Relaxed structures from a DFT study of an extra Br atom in amorphous Ta36Si14N50

They can include metastable forms, forms that only their symmetry keeps from distorting, and reference structures, such as a clean host or a free molecule. Many lattices were held, and may come from another functional. Learned potentials proposed many of the starting structures, and made any amorphous part.

A cell of the glass with one added Br atom (1 Br, 56 N, 16 Si and 40 Ta atoms), relaxed in r2SCAN:
113
Lattice="11.0577 0.0484 -0.0249 0.0486 11.1863 -0.1734 -0.0242 -0.1724 11.2624" pbc="T T T"
N 4.203 6.068 -0.072
Si 7.705 10.635 -0.009
N 10.218 1.568 0.144
N 8.068 6.035 0.132
N 1.928 1.303 0.33
Ta 10.311 10.524 0.333
Ta 5.992 1.548 0.448
N 1.809 4.137 0.398
Ta 9.81 7.389 0.437
N 3.696 8.687 0.575
N 7.253 3.189 0.904
N 1.234 9.722 0.914
Si 2.589 2.763 1.09
N 4.312 2.752 1.092
Si 8.098 4.683 1.195
Ta 5.28 10.118 1.157
N 6.222 8.154 1.415
N 9.708 4.014 1.541
Ta 4.556 7.022 1.524
Ta 8.916 1.872 1.866
N 9.922 9.009 1.923
N 3.495 10.931 1.95
Ta 5.504 4.013 2.166
Ta 7.834 9.113 2.195
Ta 2.497 8.775 2.364
Ta 1.473 0.342 2.472
N 7.159 5.262 2.557
N 4.048 5.384 2.642
N 1.15 7.344 2.614
Si 6.828 0.451 2.67
N 2.359 2.297 2.749
N 9.757 6.447 2.707
Si 10.239 10.756 2.772
Ta 4.474 1.392 2.975
Si 10.311 4.843 2.986
N 10.679 1.64 3.074
Si 10.639 7.872 3.061
Ta 2.465 6.059 3.626
N 0.811 4.56 3.758
Br 4.795 9.004 3.846
N 8.122 2.555 3.859
N 7.827 8.072 3.875
N 5.209 3.337 3.958
Ta 8.012 6.117 4.058
Ta 1 2.458 4.303
N 1.811 0.51 4.525
N 10.407 8.657 4.562
Ta 9.256 1.025 4.676
Si 8.928 3.79 4.81
Si 2.259 8.342 4.996
N 4.581 0.938 5.112
Ta 0.486 10.341 5.102
N 7.386 0.099 5.224
Ta 6.442 2.045 5.187
Si 5.011 4.513 5.204
N 6.302 5.736 5.217
Ta 8.414 9.429 5.347
N 3.752 5.644 5.406
N 1.459 6.7 5.524
N 10.263 2.869 5.563
Ta 0.551 4.588 6.013
Ta 5.641 10.672 6.032
N 6.504 8.773 6.088
N 9.778 11.005 6.103
N 1.875 2.775 6.17
Ta 2.756 0.918 6.315
Ta 5.416 7.168 6.321
Ta 10.812 7.762 6.353
N 5.376 3.475 6.546
Si 2.744 6.217 6.672
Ta 7.312 4.514 6.78
N 7.915 2.612 7.013
Si 9.522 5.67 6.979
N 1.288 10.963 7.037
N 9.137 8.53 7.108
N 3.963 10.495 7.088
Ta 8.039 0.635 7.352
Ta 2.401 9.284 7.386
N 1.82 5.124 7.549
N 3.7 7.263 7.639
Ta 9.842 3.146 7.865
Ta 10.526 10.236 7.95
Ta 7.379 8.896 8.031
N 6.498 10.778 7.999
N 3.563 1.821 8.121
N 0.716 8.122 8.094
Ta 1.983 3.213 8.233
Si 6.456 6.489 8.478
Ta 5.109 3.4 8.58
N 9.491 0.852 8.7
Ta 0.33 5.941 8.831
N 6.566 4.77 8.914
Ta 4.802 0.447 8.977
N 0.562 2.343 9.332
N 3.476 4.124 9.384
Ta 8.63 5.363 9.379
N 5.739 7.854 9.421
N 2.865 9.239 9.432
N 6.048 1.944 9.57
N 8.969 3.423 9.846
Ta 3.771 7.541 9.779
Si 9.222 8.803 9.849
N 0.594 10.6 9.862
N 1.972 6.538 10.082
Ta 0.893 8.487 10.124
Ta 8.366 1.612 10.286
Si 0.564 1.053 10.468
Si 2.735 5.045 10.649
N 10.478 5.604 10.61
Ta 10.867 3.735 10.795
N 4.642 -0.103 10.852
Ta 7.19 7.639 10.878
Ta 2.745 10.384 11.086

A cell of the glass after its guest was taken out (56 N, 16 Si and 40 Ta atoms), relaxed in r2SCAN:
112
Lattice="11.0577 0.0484 -0.0249 0.0486 11.1863 -0.1734 -0.0242 -0.1724 11.2624" pbc="T T T"
N 4.172 6.022 0.045
Si 7.7 10.688 -0.018
N 10.186 1.525 0.125
N 7.982 6.081 0.133
N 1.889 1.319 0.341
Ta 10.311 10.452 0.28
Ta 5.956 1.593 0.366
N 1.812 4.12 0.4
Ta 9.692 7.381 0.453
N 3.788 8.717 0.468
N 7.293 3.155 0.83
N 1.223 9.744 0.843
Si 2.578 2.752 1.126
Si 8.055 4.682 1.145
N 4.336 2.728 1.172
Ta 5.278 10.161 1.195
N 9.671 4.018 1.538
N 6.276 8.292 1.483
Ta 4.66 7.125 1.566
Ta 8.901 1.901 1.829
N 9.972 8.971 1.902
N 3.461 10.932 1.91
Ta 5.34 4.167 2.217
Ta 2.587 8.865 2.195
Ta 7.873 9.204 2.226
Ta 1.451 0.34 2.48
N 7.099 5.236 2.513
Si 6.79 0.542 2.66
N 4.06 5.503 2.737
N 9.83 6.453 2.659
Si 10.257 10.704 2.733
N 2.355 2.267 2.782
N 1.304 7.48 2.825
N 10.644 1.599 3.049
Si 10.297 4.834 2.986
Ta 4.394 1.32 3.059
Si 10.723 7.862 3.071
N 0.673 4.386 3.831
N 7.854 8.048 3.833
N 8.113 2.553 3.869
Ta 2.775 6.538 3.87
N 5.171 3.332 3.955
Ta 7.946 6.083 4.037
Si 4.109 8.698 4.214
Ta 0.932 2.431 4.33
N 1.792 0.44 4.556
Ta 9.186 0.944 4.618
N 10.44 8.648 4.568
Si 8.91 3.78 4.856
N 4.535 0.888 5.069
Ta 0.41 10.349 5.135
Ta 6.444 2.023 5.168
N 6.287 5.701 5.215
N 7.323 0.034 5.256
Si 4.991 4.458 5.253
Ta 8.429 9.353 5.343
N 10.211 2.821 5.611
N 3.731 5.519 5.561
N 1.38 6.53 5.553
Ta 5.522 10.509 5.827
N 6.534 8.666 6.043
Ta 0.53 4.522 6.054
N 9.743 10.971 6.098
N 1.809 2.716 6.232
Ta 5.317 7.14 6.314
Ta 10.877 7.742 6.322
Ta 2.678 0.862 6.354
N 5.355 3.389 6.559
Si 2.633 6.168 6.685
Ta 7.264 4.522 6.805
N 7.86 2.592 7.001
Si 9.499 5.676 7.039
N 1.287 10.856 7.027
N 9.118 8.448 7.091
N 3.966 10.491 7.096
Ta 8.016 0.632 7.301
N 3.523 7.439 7.41
Ta 2.523 9.194 7.548
N 1.771 5.102 7.662
N 6.462 10.783 7.799
Ta 9.784 3.094 7.871
Ta 10.494 10.207 7.936
Ta 7.215 8.895 8.019
N 0.675 8.162 8.085
N 3.545 1.736 8.189
Ta 1.982 3.187 8.282
Ta 5.117 3.331 8.582
N 9.455 0.864 8.654
Si 6.127 6.332 8.695
N 6.622 4.589 8.908
Ta 0.296 5.96 8.915
Ta 4.802 0.343 8.963
N 0.537 2.349 9.346
N 3.493 4.091 9.411
Ta 8.54 5.384 9.402
N 5.711 8.646 9.409
N 2.874 9.252 9.418
N 6.094 1.841 9.526
Si 9.17 8.748 9.78
N 0.591 10.6 9.823
N 8.988 3.461 9.851
Ta 4.102 7.526 9.918
N 1.998 6.596 10.137
Ta 0.974 8.436 10.093
Ta 8.356 1.647 10.292
Si 0.539 1.048 10.459
Si 2.746 5.07 10.664
N 10.425 5.624 10.658
Ta 10.888 3.763 10.832
Ta 7.033 7.745 10.819
N 4.597 -0.026 10.898
Ta 2.732 10.419 11.056

A cell of the glass with one added Br atom (1 Br, 56 N, 16 Si and 40 Ta atoms), relaxed in r2SCAN:
113
Lattice="11.0577 0.0484 -0.0249 0.0486 11.1863 -0.1734 -0.0242 -0.1724 11.2624" pbc="T T T"
Ta 2.829 10.567 -0.146
Si 7.643 10.615 -0.112
N 4.148 5.976 0.049
N 10.192 1.571 0.161
N 7.986 6.111 0.153
Ta 10.262 10.488 0.328
N 1.902 1.271 0.353
Ta 5.969 1.591 0.396
N 1.766 4.1 0.424
Ta 9.717 7.374 0.439
N 3.759 8.701 0.591
N 7.251 3.201 0.832
N 1.231 9.699 0.868
Si 2.556 2.734 1.121
N 4.293 2.688 1.147
Si 8.025 4.714 1.169
Ta 5.331 10.126 1.238
N 9.645 4.042 1.53
Ta 4.596 7.02 1.673
N 6.285 8.219 1.685
Ta 8.864 1.931 1.838
N 9.969 8.967 1.881
N 3.49 10.885 2.01
Ta 5.373 4.09 2.194
Ta 2.52 8.82 2.24
Ta 7.922 9.449 2.217
Ta 1.454 0.31 2.462
N 7.077 5.25 2.55
Si 6.763 0.639 2.67
N 3.954 5.334 2.699
N 9.758 6.472 2.704
N 2.334 2.268 2.782
N 1.207 7.412 2.791
Si 10.268 10.835 2.772
Si 10.257 4.851 2.964
Ta 4.4 1.345 3.061
N 10.614 1.594 3.058
Si 10.642 7.902 3.078
Si 5.965 8.394 3.572
N 0.778 4.512 3.691
Ta 2.283 5.962 3.667
N 7.778 8.084 3.844
N 8.083 2.538 3.856
N 5.166 3.311 3.959
Ta 8.005 6.058 4.082
Ta 0.949 2.403 4.335
N 1.742 0.501 4.558
N 10.402 8.684 4.575
Ta 9.228 1.027 4.709
Br 3.124 9.063 4.712
Si 8.888 3.771 4.813
N 4.518 0.902 5.112
Ta 6.396 2.036 5.206
Si 4.958 4.487 5.199
N 6.279 5.661 5.208
Ta 0.386 10.375 5.163
N 7.374 0.119 5.305
N 3.678 5.59 5.352
Ta 8.403 9.435 5.357
N 1.329 6.526 5.486
N 10.216 2.854 5.558
N 6.458 8.78 6.01
Ta 5.581 10.666 6.014
Ta 0.512 4.545 6.054
N 1.811 2.74 6.207
Ta 5.329 7.185 6.175
N 9.744 11.017 6.154
Ta 10.836 7.727 6.324
Ta 2.685 0.891 6.378
N 5.325 3.469 6.556
Si 2.644 6.209 6.571
Ta 7.269 4.517 6.775
N 7.892 2.622 7.021
Si 9.486 5.673 7.003
N 1.296 10.841 7.038
N 9.111 8.466 7.059
N 3.964 10.522 7.174
N 3.563 7.471 7.259
Ta 7.986 0.644 7.399
N 1.826 5.134 7.586
Ta 2.482 9.202 7.583
Ta 9.792 3.14 7.905
Ta 7.341 8.83 8
Ta 10.453 10.196 7.99
N 6.479 10.731 7.992
N 3.528 1.822 8.14
N 0.659 8.093 8.078
Ta 1.951 3.221 8.27
Si 6.338 6.471 8.406
Ta 5.076 3.413 8.587
N 9.455 0.865 8.707
N 6.533 4.792 8.926
Ta 0.326 5.942 8.866
Ta 4.784 0.447 8.98
N 5.693 7.828 9.343
N 0.528 2.338 9.353
N 3.45 4.103 9.427
Ta 8.575 5.437 9.399
N 6.044 1.951 9.545
N 2.878 9.256 9.46
N 8.928 3.48 9.843
Si 9.149 8.746 9.839
N 0.517 10.593 9.845
N 1.983 6.568 10.143
Ta 0.921 8.505 10.082
Ta 3.891 7.536 10.178
Ta 8.344 1.659 10.324
Si 0.531 1.037 10.486
N 10.45 5.625 10.638
Si 2.694 5.033 10.686
Ta 10.835 3.744 10.803
N 4.645 -0.065 10.875
Ta 7.017 7.76 10.988

A cell of the glass with one added Br atom (1 Br, 56 N, 16 Si and 40 Ta atoms), relaxed in r2SCAN:
113
Lattice="10.7636 0.2143 0.0063 0.2083 11.085 0.1058 0.0055 0.1071 11.3319" pbc="T T T"
N 4.632 3.734 0.133
N 2.939 5.892 0.102
Ta 1.3 4.807 0.227
N 0.534 8.453 0.155
N 0.179 1.292 0.267
Si 8.106 5.7 0.29
N 5.527 0.983 0.514
Ta 2.181 1.807 0.465
Ta 4.485 7.168 0.45
N 2.497 10.645 0.642
Ta 9.234 8.23 0.915
Ta 0.494 10.344 0.984
N 9.19 10.361 0.95
Si 8.261 2.255 1.518
N 1.277 3.327 1.634
Si 9.989 5.861 1.7
Si 4.651 4.205 1.763
N 5.288 5.809 1.828
Ta 6.227 8.989 1.797
N 3.062 7.977 1.938
N 3.391 1.586 2.091
N 4.618 10.17 2.073
Ta 1 7.503 2.153
Si 2.906 9.736 2.184
Ta 10.584 2.169 2.439
Ta 5.445 0.79 2.501
Ta 7.115 6.406 2.588
N 8.059 8.385 2.66
N 5.513 3.046 2.779
N 3.365 4.65 2.912
Ta 8.908 11.035 2.867
Si 7.201 3.466 3.02
Ta 3.908 6.672 3.233
Ta 1.269 4.63 3.264
Si 2.346 1.085 3.372
Si 9.059 4.738 3.554
N 5.693 7.874 3.74
Ta 9.618 7.839 3.912
Ta 0.91 10.254 3.87
N 7.127 0.551 4.104
N 10.17 0.956 4.077
N 10.278 3.67 4.121
N 2.032 2.666 4.193
Ta 4.005 3.164 4.317
N 8.587 6.132 4.434
Ta 7.133 9.412 4.398
N 4.374 1.171 4.516
N 9.379 9.767 4.513
Br 5.946 5.216 4.625
Ta 8.645 2.048 4.867
Ta 1.537 7.223 5.066
N 1.582 5.144 5.245
N 3.604 7.071 5.227
Si 5.036 8.014 5.454
N 1.857 9.427 5.508
N 5.229 9.771 5.563
Ta 0.932 3.207 5.785
Ta 6.108 0.586 5.905
N 10.479 7.678 5.932
Ta 3.405 10.927 5.853
N 4.118 3.873 6.096
N 7.055 2.399 6.393
N 1.844 1.263 6.504
N 10.036 2.269 6.54
Ta 8.811 6.261 6.462
Ta 9.331 9.458 6.495
Ta 2.883 5.522 6.88
N 7.331 5.015 6.955
N 5.357 7.51 7.138
Ta 6.788 9.146 7.146
N 8.122 11.031 7.109
N 10.149 4.987 7.233
Si 0.337 0.916 7.287
N 4.397 0.939 7.304
Ta 5.693 3.684 7.302
Si 1.597 9.303 7.262
Ta 8.56 3.451 7.545
N 1.996 3.698 7.524
N 10.912 10.556 7.498
N 3.23 9.704 7.574
Ta 0.432 6.698 7.904
Ta 6.452 6.296 8.243
Ta 2.885 1.982 8.316
Si 7.981 1.032 8.37
Si 8.597 7.816 8.498
N 2.889 6.521 8.632
Si 5.441 10.911 8.555
N 1.12 8.51 8.728
Ta 4.341 8.574 8.732
N 0.812 1.478 8.849
N 4.386 3.319 8.789
Ta 0.563 4.102 8.88
N 6.936 3.798 9.103
N 6.458 0.828 9.243
N 9.626 3.339 9.583
Ta 10.383 9.731 9.611
N 9.104 0.502 9.667
Ta 3.989 5.14 9.789
N 0.506 5.887 9.855
Si 10.3 1.737 10.021
N 5.442 6.562 10.034
N 3.563 1.308 10.183
N 8.906 8.585 10.156
N 1.985 3.491 10.304
Ta 1.851 7.462 10.337
Ta 5.51 2.512 10.356
Si 8.135 3.838 10.363
Ta 6.981 7.92 10.545
N 3.572 8.728 10.57
N 6.323 9.798 11.127
Ta 4.379 10.674 11.149
N 7.572 2.479 11.235
Ta 7.362 0.257 11.261

A cell of the glass with one added Br atom (1 Br, 56 N, 16 Si and 40 Ta atoms), relaxed in r2SCAN:
113
Lattice="10.7636 0.2143 0.0063 0.2083 11.085 0.1058 0.0055 0.1071 11.3319" pbc="T T T"
N 3.032 5.913 0.079
Ta 1.382 4.844 0.237
N 0.582 8.554 0.192
N 0.213 1.401 0.293
N 4.659 3.733 0.255
Si 8.163 5.717 0.252
Ta 4.602 7.217 0.405
Ta 2.27 1.849 0.505
N 5.488 0.989 0.564
N 9.257 10.453 0.814
N 2.589 10.725 0.75
Ta 9.212 8.332 0.89
Ta 0.549 10.436 1.009
Si 8.195 2.159 1.517
Si 10.096 6.025 1.456
N 1.376 3.401 1.62
Ta 6.177 9.083 1.837
Si 4.719 4.251 1.896
N 5.358 5.846 1.941
Ta 1.05 7.544 2.064
N 3.123 8.065 2.074
N 3.361 1.679 2.279
Si 2.904 9.82 2.3
Ta 10.644 2.301 2.362
Ta 7.18 6.661 2.38
N 4.623 10.235 2.414
Ta 5.374 0.842 2.598
N 8.069 8.697 2.652
Ta 8.84 10.848 2.797
N 5.475 3.117 3
N 3.427 4.689 3.025
Si 7.175 3.118 3.225
Ta 1.322 4.827 3.203
Ta 3.945 6.729 3.269
Si 2.109 1.168 3.379
N 10.294 4.026 3.534
Ta 9.664 7.887 3.81
N 9.918 1.073 3.908
Si 8.715 4.561 3.875
N 5.73 7.812 3.899
Ta 0.783 10.324 3.858
N 8.539 6.238 4.036
N 7.004 0.387 4.102
N 1.752 2.697 4.295
Ta 3.741 3.064 4.357
Ta 7.122 9.341 4.526
N 4.403 1.143 4.635
N 9.418 9.785 4.582
Ta 8.502 1.757 5.179
N 1.502 5.261 5.178
Ta 1.486 7.411 5.165
N 3.566 7.016 5.282
N 1.867 9.493 5.438
N 8.902 3.994 5.536
Br 6.315 5.345 5.5
Si 4.994 7.958 5.572
Ta 0.239 3.598 5.676
N 5.28 9.698 5.661
N 10.308 7.422 5.798
Ta 3.365 10.895 5.89
Ta 6.006 0.549 5.982
N 4.023 3.921 6.025
Ta 8.759 6.112 6.238
Ta 9.482 9.355 6.53
N 10.092 2.159 6.589
N 6.918 2.332 6.588
N 1.964 1.008 6.691
Ta 2.744 5.42 6.778
N 8.198 11.057 7.025
N 5.436 7.494 7.211
Ta 6.862 9.112 7.218
Si 0.405 0.861 7.337
Ta 5.576 3.628 7.305
N 10.165 5.083 7.298
Si 1.543 9.164 7.276
N 4.385 0.876 7.388
N 1.834 3.622 7.415
N 3.223 9.479 7.549
N 10.921 10.517 7.541
Ta 8.526 3.457 7.563
Ta 0.38 6.818 7.82
Ta 6.593 6.043 8.131
Si 7.974 1.051 8.334
Ta 2.823 1.97 8.347
Si 8.62 7.674 8.493
N 2.989 6.519 8.558
Si 5.443 10.868 8.612
Ta 4.332 8.413 8.716
N 4.304 3.369 8.838
N 0.841 1.419 8.907
Ta 0.6 4.144 8.875
N 1.081 8.519 8.871
N 6.945 3.929 9.087
N 6.468 0.836 9.254
N 9.096 0.559 9.645
N 9.637 3.351 9.56
Ta 10.421 9.817 9.742
Ta 4.019 5.204 9.784
N 0.583 5.912 9.819
Si 10.316 1.77 10.037
N 5.526 6.525 9.963
N 8.938 8.634 10.115
N 3.573 1.341 10.211
N 1.953 3.495 10.274
Si 8.143 3.86 10.348
Ta 5.45 2.529 10.417
Ta 1.869 7.502 10.401
Ta 7.003 7.921 10.457
N 3.57 8.716 10.61
Ta 4.402 10.655 11.093
Ta 7.365 0.274 11.204
N 7.548 2.505 11.24
N 6.291 9.802 11.159

A cell of the glass after its guest was taken out (56 N, 16 Si and 40 Ta atoms), relaxed in r2SCAN:
112
Lattice="10.7636 0.2143 0.0063 0.2083 11.085 0.1058 0.0055 0.1071 11.3319" pbc="T T T"
N 2.999 5.901 0.09
N 4.647 3.724 0.233
Ta 1.342 4.839 0.222
N 0.583 8.545 0.188
N 0.227 1.392 0.276
Si 8.163 5.706 0.274
Ta 4.559 7.216 0.439
Ta 2.278 1.84 0.516
N 5.467 0.975 0.574
N 9.26 10.443 0.809
N 2.616 10.719 0.769
Ta 9.216 8.334 0.909
Ta 0.565 10.435 0.997
Si 8.187 2.183 1.492
Si 10.067 6.026 1.538
N 1.35 3.395 1.622
Ta 6.169 9.094 1.816
Si 4.697 4.251 1.868
N 5.341 5.841 1.919
N 3.122 8.059 2.048
Ta 1.037 7.573 2.093
N 3.352 1.678 2.298
Si 2.923 9.819 2.315
Ta 10.608 2.308 2.365
Ta 7.146 6.651 2.413
N 4.642 10.217 2.528
Ta 5.362 0.847 2.61
N 8.046 8.684 2.643
Ta 8.845 10.849 2.788
N 5.456 3.126 2.98
N 3.408 4.689 2.996
Si 7.159 3.149 3.19
Ta 1.3 4.824 3.199
Ta 3.925 6.714 3.27
Si 2.105 1.199 3.416
N 10.247 4.052 3.558
N 9.902 1.058 3.904
Si 8.652 4.607 3.917
N 5.756 7.702 3.947
Ta 9.615 7.858 3.861
Ta 0.79 10.329 3.857
N 6.996 0.404 4.103
N 8.336 6.257 4.204
N 1.791 2.738 4.327
Ta 3.786 3.113 4.369
Ta 7.118 9.345 4.51
N 9.392 9.765 4.566
N 4.397 1.177 4.663
Ta 1.473 7.405 5.134
Ta 8.476 1.807 5.152
N 1.504 5.27 5.18
N 3.553 7.025 5.277
N 1.835 9.489 5.446
N 8.832 4.021 5.548
Si 5.021 7.896 5.561
Ta 0.207 3.626 5.654
N 5.308 9.652 5.667
N 10.313 7.44 5.814
N 4.28 4.187 5.896
Ta 3.377 10.863 5.894
Ta 6.009 0.553 5.99
Ta 8.745 6.137 6.318
N 10.095 2.17 6.546
Ta 9.436 9.393 6.537
N 6.907 2.351 6.582
N 1.973 0.972 6.692
Ta 2.794 5.478 6.766
N 8.185 11.054 7.035
N 5.531 7.348 7.127
Ta 6.853 9.077 7.233
Si 0.399 0.871 7.312
Ta 5.577 3.686 7.278
N 10.196 5.065 7.272
Si 1.558 9.162 7.272
N 4.382 0.829 7.385
N 1.955 3.63 7.38
Ta 8.515 3.48 7.546
N 3.252 9.412 7.523
N 10.923 10.518 7.546
Ta 0.385 6.796 7.821
Si 7.974 1.056 8.337
Ta 2.845 1.944 8.332
Ta 6.618 6.048 8.261
Si 8.64 7.683 8.527
N 3.009 6.521 8.56
Si 5.452 10.831 8.609
Ta 4.37 8.326 8.69
N 4.351 3.34 8.805
Ta 0.664 4.122 8.822
N 0.833 1.478 8.87
N 1.075 8.509 8.853
N 6.985 3.965 9.04
N 6.467 0.835 9.247
N 9.108 0.568 9.641
N 9.653 3.373 9.551
Ta 10.416 9.811 9.73
Ta 4.009 5.167 9.814
N 0.583 5.894 9.796
Si 10.322 1.792 10.022
N 5.505 6.514 10.018
N 8.933 8.621 10.13
N 3.562 1.326 10.204
N 1.988 3.51 10.275
Si 8.159 3.873 10.332
Ta 5.435 2.487 10.414
Ta 1.867 7.49 10.383
Ta 6.999 7.916 10.508
N 3.561 8.712 10.544
Ta 4.4 10.601 11.035
Ta 7.374 0.287 11.208
N 7.535 2.516 11.209
N 6.307 9.829 11.158

A cell of the glass after its guest was taken out (56 N, 16 Si and 40 Ta atoms), relaxed in r2SCAN:
112
Lattice="10.7636 0.2143 0.0063 0.2083 11.085 0.1058 0.0055 0.1071 11.3319" pbc="T T T"
N 2.989 5.898 0.087
N 4.646 3.723 0.227
Ta 1.289 4.881 0.242
Si 8.194 5.717 0.178
N 0.569 8.541 0.179
N 0.206 1.395 0.28
Ta 2.252 1.85 0.517
Ta 4.565 7.189 0.453
N 5.47 0.977 0.576
N 2.581 10.714 0.744
N 9.229 10.435 0.839
Ta 9.224 8.324 0.897
Ta 0.539 10.435 1.001
Si 8.185 2.197 1.486
N 1.338 3.401 1.622
Si 9.973 6.004 1.649
Si 4.704 4.245 1.864
N 5.381 5.819 1.904
Ta 6.132 9.036 1.887
N 3.11 8.036 1.966
Ta 1.042 7.575 2.103
N 3.342 1.673 2.284
Si 2.888 9.792 2.284
Ta 10.589 2.314 2.379
Ta 7.268 6.546 2.379
N 4.603 10.21 2.455
Ta 5.364 0.824 2.615
N 8.04 8.617 2.642
Ta 8.839 10.882 2.804
N 5.454 3.103 2.969
N 3.424 4.699 3
Si 7.16 3.192 3.163
Ta 1.31 4.818 3.198
Ta 3.966 6.733 3.247
Si 2.105 1.194 3.413
N 10.266 4.04 3.611
N 9.905 1.069 3.916
Si 8.672 4.656 3.911
N 5.752 7.742 3.912
Ta 9.62 7.849 3.873
Ta 0.785 10.313 3.853
N 7.01 0.435 4.117
N 1.798 2.735 4.323
N 8.293 6.285 4.296
Ta 3.787 3.118 4.362
Ta 7.148 9.36 4.503
N 4.388 1.16 4.649
N 9.403 9.762 4.556
Ta 8.467 1.845 5.133
Ta 1.495 7.4 5.109
N 1.524 5.27 5.185
N 3.573 7.024 5.267
N 8.821 4.031 5.548
Si 5.035 7.911 5.545
N 1.841 9.482 5.45
Ta 0.203 3.633 5.663
N 5.329 9.667 5.673
N 10.338 7.447 5.82
N 4.285 4.182 5.892
Ta 3.376 10.867 5.892
Ta 6.009 0.563 5.988
Ta 8.759 6.148 6.327
N 10.092 2.178 6.546
Ta 9.428 9.402 6.54
N 6.915 2.345 6.586
N 1.972 0.979 6.684
Ta 2.812 5.484 6.765
N 5.539 7.348 7.115
N 8.173 11.034 7.054
Ta 6.852 9.075 7.248
Si 0.4 0.878 7.31
Ta 5.581 3.684 7.278
N 10.206 5.064 7.277
Si 1.566 9.174 7.268
N 4.385 0.836 7.385
N 1.97 3.632 7.395
Ta 8.517 3.48 7.546
N 3.261 9.422 7.522
N 10.926 10.523 7.541
Ta 0.404 6.796 7.819
Si 7.973 1.044 8.349
Ta 2.855 1.942 8.325
Ta 6.612 6.049 8.262
Si 8.649 7.677 8.521
N 3.011 6.523 8.559
Si 5.444 10.832 8.617
Ta 4.378 8.336 8.692
N 4.349 3.341 8.803
Ta 0.676 4.122 8.83
N 1.084 8.508 8.845
N 0.839 1.477 8.873
N 6.974 3.945 9.037
N 6.466 0.817 9.261
N 9.658 3.365 9.534
N 9.111 0.563 9.647
Ta 10.42 9.808 9.726
Ta 4.002 5.164 9.812
N 0.583 5.907 9.794
Si 10.32 1.788 10.02
N 5.496 6.516 10.004
N 8.907 8.663 10.113
N 3.556 1.341 10.214
N 1.965 3.535 10.31
Si 8.164 3.857 10.316
Ta 5.442 2.496 10.409
Ta 1.877 7.506 10.388
Ta 7 7.91 10.501
N 3.587 8.709 10.547
Ta 4.386 10.632 11.067
Ta 7.345 0.263 11.225
N 7.539 2.508 11.202
N 6.279 9.796 11.211

A cell of the glass with one added Br atom (1 Br, 56 N, 16 Si and 40 Ta atoms), relaxed in r2SCAN:
113
Lattice="10.9999 0.1486 -0.1137 0.1466 11.0751 -0.1838 -0.1111 -0.1854 11.3589" pbc="T T T"
N 8.356 6 -0.102
Si 10.168 2.492 0.039
N 5.037 2.139 0.22
N 0.871 2.562 0.329
N 1.389 5.349 0.348
N 9.645 9.611 0.306
N 7.598 0.436 0.392
Si 2.085 3.809 0.355
N 4.563 5.176 0.402
Ta 0.562 8.748 0.592
Ta 5.867 9.122 0.671
Ta 8.688 7.798 0.779
N 2.78 0.513 1.076
Si 6.293 1.283 1.076
Ta 8.239 4.209 1.098
Ta 3.584 6.904 1.168
Ta 9.563 0.312 1.563
N 9.39 2.428 1.572
N 4.177 8.724 1.611
Ta 5.056 3.89 1.773
N 1.756 7.66 1.825
N 5.602 11.101 1.817
N 2.942 3.448 1.883
N 6.676 5.275 1.889
N 9.769 4.892 1.981
N 6.817 2.626 2.071
Ta 0.328 6.017 2.059
N 7.366 8.869 2.072
N 10.011 7.664 2.304
Ta 1.614 1.937 2.398
Ta 3.693 10.414 2.505
Si 0.622 10.372 2.812
Ta 6.944 7.012 2.95
N 8.171 0.253 3.062
Ta 10.409 3.378 3.185
Ta 6.607 10.283 3.371
N 1.875 0.214 3.493
Si 4.539 5.894 3.47
Si 7.427 1.888 3.572
Ta 2.262 7.168 3.832
Ta 2.505 4.248 3.879
N 3.012 9.026 4.033
N 4.638 10.951 4.245
N 8.991 2.297 4.328
Ta 10.028 7.878 4.325
N 6.038 8.547 4.261
N 0.218 9.55 4.31
N 1.159 2.584 4.378
Ta 9.63 11.032 4.4
N 8.199 6.668 4.536
N 3.896 2.53 4.604
Si 0.264 5.495 4.602
Ta 2.743 0.983 5.21
Ta 5.615 1.453 5.331
Si 6.013 4.264 5.315
Ta 4.453 9.074 5.505
N 8.939 9.297 5.475
Ta 7.238 7.982 5.845
Ta 1.532 9.134 5.789
Ta 4.058 6.098 5.871
Si 8.984 2.308 6.046
N 2.699 7.581 6.071
Ta 9.164 5.69 6.229
Ta 0.81 3.546 6.275
N 10.003 0.913 6.362
N 2.529 4.79 6.353
N 5.842 10.63 6.417
N 7.433 1.751 6.492
N 7.222 4.705 6.523
N 3.016 10.438 6.545
Ta 3.911 3.346 6.553
Ta 7.84 10.711 6.581
N 9.733 3.689 6.702
N 5.399 7.488 6.651
N 2.154 2.041 6.828
Ta 1.297 6.353 7.088
Ta 9.898 8.425 7.217
N 8.072 7.097 7.501
N 0.493 9.62 7.492
Ta 6.38 3.032 7.726
N 10.45 6.567 7.729
Ta 4.337 0.459 7.801
Si 10.484 0.165 7.864
Ta 6.213 5.994 7.914
N 9.174 10.411 8.198
N 4.322 2.552 8.385
N 0.784 3.721 8.453
Ta 2.178 9.906 8.727
Ta 9.906 3.969 8.793
Ta 2.062 2.262 8.853
N 0.588 0.828 8.976
N 3.538 8.439 9.03
N 1.786 6.338 9.087
Br 6.575 0.862 9.152
Si 4.961 9.407 9.18
Ta 8.96 6.434 9.313
N 4.692 5.871 9.362
Si 7.408 4.177 9.678
N 2.916 0.572 9.771
Si 3.306 6.913 9.816
Si 6.95 8.232 9.798
Ta 4.769 3.89 9.965
Si 0.574 5.815 10.246
Ta 8.58 10.348 10.23
N 2.856 3.381 10.303
N 1.276 9.3 10.355
N 9.041 3.381 10.526
N 4.938 10.23 10.718
N 10.496 7.16 10.825
N 10 0.665 10.898
Ta 1.044 0.228 11.091
Si 3.889 0.57 11.216
Ta 6.178 6.06 11.164
